DFT results

| crystal | symmetry | system | theory | remark | formation energy [eV] |
|---|---|---|---|---|---|
| CaAuAgIn | F$\bar{4}$3m, No. 216 | neutral calcium vacancy, pure-element reservoirs, 32-atom supercell | DFT (r2SCAN) | doubtful | 0.7 |